Simulation summary

r²SCAN+rVV10 predicts that the reaction O-H* + Ti(NMe2)4 → O-Ti(NMe2)3* + HNMe2 (first ligand exchange) on hydroxylated m-ZrO2(-111) with 4.5 bridging OH groups per nm² (in-plane supercell area 1.33 nm²) has a Ti-O bond length of the newly formed bond in the product of 1.85 angstrom.
r²SCAN+rVV10 gives the reaction O-H* + TiBr4 → O-TiBr3* + HBr on a-SiO2 with a surface OH coverage of 4.1 per nm² (in-plane cell area 1.45 nm²) (remark: one patch of a glass that a learned potential made; the slab has a lower form) a length of the new Ti-O bond in the product of 1.81 angstrom.